crystal	symmetry	system	theory	mean transverse strain [%]
distrontium nitride (Sr2N)	R-3m	+0.5% [0001] uniaxial strain	DFT-PBEsol	-0.016